First-principles data

Within PBE+D3(BJ), ZrSSe (P-6m2, hexagonal) (in the WSSe lattice) is found to have a mean nearest-neighbor separation of 2.567 Å and a mean distance between the zirconium site and the 6 closest atoms of 2.567 Å.
Within DFT-PBE, BaPbTi2O6 (Imm2) (-1.5% biaxial strain in the (001) plane, other dimensions held) is found to have a mean nearest-neighbor separation of 2.017 Å, a shortest Ti nearest-neighbour distance of 1.840 Å and a maximum distance from Ti to its first-shell neighbors of 1.979 Å.
Within DFT-PBEsol, Cd2LaSbO6 (R-3) is found to have a mean nearest-neighbor separation of 2.084 Å, a length of lattice vector a of 5.796 Å and a mean distance between the cadmium site and the 9 closest atoms of 2.734 Å.
Within PBE+D3(BJ), CdI2-type PtSe2 (under biaxial strain of +3% in the (0001) plane, other dimensions fixed) is found to have a mean nearest-neighbor separation of 2.559 Å, a shortest Se nearest-neighbour distance of 2.559 Å and a maximum distance from Se to its first-shell neighbors of 2.559 Å.
Within DFT-PBE, a free-standing 2D crystal of BiSbSTe2 (under an in-plane biaxial strain of +0.5%) is found to have a mean nearest-neighbor separation of 2.978 Å, a vertical distance between the top and bottom atoms of 6.990 Å, a shortest Bi nearest-neighbour distance of 2.987 Å and a maximum distance from Bi to its first-shell neighbors of 3.073 Å.
Within rev-vdW-DF2, Sn4S2SeTe (Pm, monoclinic) (under biaxial strain of -1.5% in the (001) plane, other dimensions fixed) is found to have a mean nearest-neighbor separation of 2.726 Å, a shortest Se nearest-neighbour distance of 2.760 Å and a maximum distance from Se to its first-shell neighbors of 2.849 Å.
TiSi3O8 (C2) (on the lattice of GeSi3O8) was studied in DFT-PBEsol, where its mean nearest-neighbor separation equals 1.639 Å.
Within DFT-PBE, a sheet of GaTe is found to have a mean nearest-neighbor separation of 2.589 Å, a vertical distance between the top and bottom atoms of 5.026 Å, a length of lattice vector a of 4.127 Å and a mean distance between the tellurium site and the 3 closest atoms of 2.703 Å.
WNb2 (Fmmm, orthorhombic) (in the WMo2 lattice) was studied in DFT-PBEsol, where its mean nearest-neighbor separation equals 2.696 Å and its mean distance between the niobium site and the 8 closest atoms equals 2.726 Å.
AlTaO4 (Cmc21, orthorhombic) (+2.25% [001]/[010] shear strain) was studied in DFT (r2SCAN), where its mean nearest-neighbor separation equals 1.834 Å, its shortest Al nearest-neighbour distance equals 1.785 Å and its maximum distance from Al to its first-shell neighbors equals 1.943 Å.
GaAl2N3 (P63mc, hexagonal) (+3.6% [1-100]/[0001] shear strain) was studied in DFT-PBE, where its mean nearest-neighbor separation equals 1.915 Å, its shortest N nearest-neighbour distance equals 1.907 Å and its maximum distance from N to its first-shell neighbors equals 1.989 Å.
AuSn8Sb (C222) (+1.5% biaxial strain in the (001) plane, other dimensions held) was studied in DFT-PBE, where its mean nearest-neighbor separation equals 2.970 Å, its shortest Au nearest-neighbour distance equals 2.939 Å and its maximum distance from Au to its first-shell neighbors equals 2.955 Å.
Within DFT-PBEsol, MnFeNi6 (P4/mmm, tetragonal) (under biaxial strain of -3.6% in the (001) plane, other dimensions fixed) is found to have a mean nearest-neighbor separation of 2.385 Å, a shortest Mn nearest-neighbour distance of 2.385 Å and a maximum distance from Mn to its first-shell neighbors of 2.446 Å.
Within DFT-PBE, GaAlO3 (R3c, rhombohedral) (under biaxial strain of +1.6% in the (0001) plane, other dimensions fixed) is found to have a mean nearest-neighbor separation of 1.924 Å, a shortest Ga nearest-neighbour distance of 1.960 Å and a maximum distance from Ga to its first-shell neighbors of 2.138 Å.
Within PBE+D3(BJ), SnSeTe (P3m1, trigonal) (in the ZrSeTe lattice) is found to have a mean nearest-neighbor separation of 2.807 Å and a mean distance between the tin site and the 6 closest atoms of 2.843 Å.
SnPtS2Se2 (Pm, monoclinic) (+2.4% [010] uniaxial strain, lateral dimensions fixed) was studied in PBE+D3(BJ), where its mean nearest-neighbor separation equals 2.541 Å, its shortest S nearest-neighbour distance equals 2.434 Å and its maximum distance from S to its first-shell neighbors equals 2.629 Å.
Within DFT-PBEsol, GeSi4C4Sn (Imm2, orthorhombic) (under biaxial strain of +3% in the (001) plane, other dimensions fixed) is found to have a mean nearest-neighbor separation of 2.023 Å, a shortest Sn nearest-neighbour distance of 2.173 Å and a maximum distance from Sn to its first-shell neighbors of 2.189 Å.
Cs2GeBrI5 (I4mm, tetragonal) (in the Cs2SnBrI5 lattice) was studied in DFT-PBEsol, where its mean nearest-neighbor separation equals 2.993 Å and its mean distance between the germanium site and the 6 closest atoms equals 2.724 Å.
Within DFT-PBE, a free-standing 2D crystal of W2SSe3 is found to have a mean nearest-neighbor separation of 2.483 Å, a vertical distance between the top and bottom atoms of 3.411 Å, a length of lattice vector a of 3.285 Å, a lattice parameter b of 5.685 Å and a mean distance between the tungsten site and the 6 closest atoms of 2.516 Å.
Within PBE+D3(BJ), Te-I (+4.5% [1-100]/[0001] shear strain) (remark: doubtful) is found to have a mean nearest-neighbor separation of 2.901 Å, a shortest Te nearest-neighbour distance of 2.899 Å and a maximum distance from Te to its first-shell neighbors of 2.905 Å.
Within DFT-PBEsol, a sheet of PtSSe (-1% biaxial strain in its plane) is found to have a mean nearest-neighbor separation of 2.421 Å, a vertical distance between the top and bottom atoms of 2.568 Å, a shortest Pt nearest-neighbour distance of 2.396 Å and a maximum distance from Pt to its first-shell neighbors of 2.470 Å.
In5P4Sb (R3m, rhombohedral) (under biaxial strain of -3% in the (0001) plane, other dimensions fixed) was studied in DFT-PBEsol, where its mean nearest-neighbor separation equals 2.529 Å, its shortest P nearest-neighbour distance equals 2.492 Å and its maximum distance from P to its first-shell neighbors equals 2.520 Å.
Within DFT-PBE, ScIn2AlN4 (Cm, monoclinic) (in the In2GaAlN4 lattice) is found to have a mean nearest-neighbor separation of 1.989 Å and a mean distance between the scandium site and the 4 closest atoms of 2.063 Å.
Within DFT-PBE, Ti2MoIrSi4 (Pm, monoclinic) (under biaxial strain of -4.5% in the (001) plane, other dimensions fixed) is found to have a mean nearest-neighbor separation of 2.384 Å, a shortest Mo nearest-neighbour distance of 2.392 Å and a maximum distance from Mo to its first-shell neighbors of 2.592 Å.